tetragonal TiSiC2 in P-4m2, -1.6% (110) biaxial strain by PBEsol on HSE06 bands+SOC -> in-plane averaged hole mobility μh (strained plane, T = 300 K) 150.3 cm²/Vs